Calculations on RuIn3 [P42/mnm] with DFT-r2SCAN yield a ρ<sub>calc</sub> of 8.22 g/cm3, an energy relative to competing phases of -241 meV/atom and an E<sub>coh</sub> per atom of 3.62 eV per atom.

Calculations on Fe31Ga [Fm-3m] with DFT-r2SCAN yield a ρ<sub>calc</sub> of 7.94 g/cm3, an energy relative to competing phases of 0 meV/atom, an E<sub>coh</sub> per atom of 4.62 eV per atom and a total density of states (TDOS) at E<sub>F</sub> of 0.75 per eV per atom.

Calculations on Ni4GeAs [Pnma] with DFT-r2SCAN yield a ρ<sub>calc</sub> of 8.87 g/cm3, an energy relative to competing phases of 47 meV/atom, an E<sub>coh</sub> per atom of 4.44 eV per atom and a total density of states (TDOS) at E<sub>F</sub> of 0.32 per eV per atom.

Calculations on LaHf3N4 [R-3m] with DFT-r2SCAN yield a ρ<sub>calc</sub> of 11.75 g/cm3, an energy relative to competing phases of 21 meV/atom, an E<sub>coh</sub> per atom of 7.16 eV per atom and a total density of states (TDOS) at E<sub>F</sub> of 0.25 per eV per atom.

Calculations on BiLa<sub>3</sub>O<sub>7</sub> [Cmcm] with r²SCAN+rVV10 yield a ρ<sub>calc</sub> of 7.03 g/cm3, an energy relative to competing phases of -65 meV/atom and an E<sub>coh</sub> per atom of 6.18 eV per atom.

Calculations on Nb<sub>2</sub>BaRb<sub>2</sub>O<sub>7</sub> [C2/m] with DFT-r2SCAN yield a ρ<sub>calc</sub> of 5.41 g/cm3, an energy relative to competing phases of -31 meV/atom and an E<sub>coh</sub> per atom of 5.88 eV per atom.

Calculations on ZnBe<sub>2</sub>Rh<sub>2</sub> [I4/mmm] with DFT-r2SCAN yield a ρ<sub>calc</sub> of 8.56 g/cm3, an energy relative to competing phases of 70 meV/atom, an E<sub>coh</sub> per atom of 4.53 eV per atom and a total density of states (TDOS) at E<sub>F</sub> of 0.29 per eV per atom.

With DFT-r2SCAN, we obtain for V<sub>3</sub>LaO<sub>9</sub> [P2<sub>1</sub>/m] a ρ<sub>calc</sub> of 4.19 g/cm3, an energy relative to competing phases of 15 meV/atom and an E<sub>coh</sub> per atom of 6.18 eV per atom.

Calculations on β1-ZnNi with DFT-r2SCAN yield a ρ<sub>calc</sub> of 8.90 g/cm3, an energy relative to competing phases of -50 meV/atom, an E<sub>coh</sub> per atom of 3.29 eV per atom and a total density of states (TDOS) at E<sub>F</sub> of 0.27 per eV per atom.

With r²SCAN+rVV10, we obtain for AcI<sub>3</sub> [P6<sub>3</sub>/mmc] a ρ<sub>calc</sub> of 4.76 g/cm3, an energy relative to competing phases of 172 meV/atom and an E<sub>coh</sub> per atom of 3.72 eV per atom.

With DFT-r2SCAN, we obtain for DyPd2Si2 [I4/mmm, tetragonal] a ρ<sub>calc</sub> of 8.49 g/cm3, an energy relative to competing phases of -68 meV/atom and a total density of states (TDOS) at E<sub>F</sub> of 0.42 per eV per atom.

When CdI2 (P-3m1) is measured, the density is 5.67 g/cm³ (α (C6)) and the cohesive energy is 126 kcal/mol (CdI2 type). With r²SCAN+rVV10, we obtain for 2H-CdI<sub>2</sub> [P-3m1] a ρ<sub>calc</sub> of 5.62 g/cm3, an energy relative to competing phases of -80 meV/atom and an E<sub>coh</sub> per atom of 2.09 eV per atom.

With DFT-r2SCAN, we obtain for O3-ScNaO<sub>2</sub> [R-3m] a ρ<sub>calc</sub> of 3.56 g/cm3 and an E<sub>coh</sub> per atom of 5.81 eV per atom.

Calculations on Bi<sub>5</sub>Pt<sub>2</sub> [C2/c] with DFT-r2SCAN yield a ρ<sub>calc</sub> of 12.39 g/cm3, an energy relative to competing phases of 56 meV/atom, an E<sub>coh</sub> per atom of 3.43 eV per atom and a total density of states (TDOS) at E<sub>F</sub> of 0.46 per eV per atom.

With DFT-r2SCAN, we obtain for Fe3InGe2 [P6/mmm] a ρ<sub>calc</sub> of 7.61 g/cm3, an energy relative to competing phases of 58 meV/atom, an E<sub>coh</sub> per atom of 4.02 eV per atom and a total density of states (TDOS) at E<sub>F</sub> of 0.35 per eV per atom.

With DFT-r2SCAN, we obtain for Ag<sub>2</sub>SrGeSe<sub>4</sub> [I222] a ρ<sub>calc</sub> of 5.57 g/cm3, an energy relative to competing phases of -8 meV/atom and an E<sub>coh</sub> per atom of 3.49 eV per atom.

Calculations on Zr<sub>2</sub>HfThC<sub>4</sub> [R3m] with DFT-r2SCAN yield a ρ<sub>calc</sub> of 9.30 g/cm3, an energy relative to competing phases of 109 meV/atom, an E<sub>coh</sub> per atom of 7.53 eV per atom and a total density of states (TDOS) at E<sub>F</sub> of 0.18 per eV per atom.

Calculations on V<sub>3</sub>HfO<sub>9</sub> [Cc] with r²SCAN+U yield a ρ<sub>calc</sub> of 4.44 g/cm3 and an energy relative to competing phases of 48 meV/atom.

With r²SCAN+rVV10, we obtain for Bi<sub>2</sub>InAg<sub>3</sub> [Cmcm] a ρ<sub>calc</sub> of 9.76 g/cm3, an energy relative to competing phases of 116 meV/atom, an E<sub>coh</sub> per atom of 2.80 eV per atom and a total density of states (TDOS) at E<sub>F</sub> of 0.35 per eV per atom.

Calculations on Rh<sub>3</sub>Cr<sub>2</sub> [Cmcm] with r²SCAN+rVV10 yield a ρ<sub>calc</sub> of 10.25 g/cm3, an energy relative to competing phases of 38 meV/atom, an E<sub>coh</sub> per atom of 5.10 eV per atom and a total density of states (TDOS) at E<sub>F</sub> of 0.93 per eV per atom.

With DFT-r2SCAN, we obtain for Nb<sub>6</sub>Zr<sub>3</sub>C<sub>8</sub> [P-31m] a ρ<sub>calc</sub> of 7.24 g/cm3, an energy relative to competing phases of -19 meV/atom, an E<sub>coh</sub> per atom of 7.68 eV per atom and a total density of states (TDOS) at E<sub>F</sub> of 0.18 per eV per atom.

Experimentally, Ir3Ta (Pm-3m) has a density of 20.6 g/cm³ (approximate). With DFT-r2SCAN, we obtain for L12 Ir<sub>3</sub>Ta [Pm-3m] a ρ<sub>calc</sub> of 21.26 g/cm3, an energy relative to competing phases of -160 meV/atom, an E<sub>coh</sub> per atom of 8.05 eV per atom and a total density of states (TDOS) at E<sub>F</sub> of 0.28 per eV per atom.

Measurements on NbLaO4 (monoclinic, C2/c) find a density of 5.906 g/cm³ (powder, X-ray density, XRD unit cell). Calculations on NbLaO<sub>4</sub> [Cmc2<sub>1</sub>] with DFT-r2SCAN yield a ρ<sub>calc</sub> of 5.98 g/cm3, an energy relative to competing phases of 33 meV/atom and an E<sub>coh</sub> per atom of 7.01 eV per atom.

Calculations on Pd2CuH2 [I4/mmm] with DFT-r2SCAN yield a ρ<sub>calc</sub> of 9.66 g/cm3, an energy relative to competing phases of 37 meV/atom, an E<sub>coh</sub> per atom of 3.42 eV per atom and a total density of states (TDOS) at E<sub>F</sub> of 0.17 per eV per atom.